formula & space group & system & functional & result \\
\hline
LaCoNiAs$_2$ & Cmme & substitutional silicon on the arsenic site (4-fold site), 1 out of 12 & PET-MAD-S 1.6 (machine-learned potential) & substitution energy E$_{sub}$ 0.27 eV \\
InSnSb$_2$ & R-3m & substitutional magnesium on the indium site, 1 out of 7 & r2SCAN+SOC & N(E) within ~0.4 eV of E$_F$ 0.500 states/eV per atom \\
(110)-oriented HfZrMoIr surface & F-43m & 9.2 Å thick film & HSEsol+SOC & workfunction 4.34 eV \\
B2 ErZn & - & - & PBEsol & V/N 21.5 Å^3/atom \\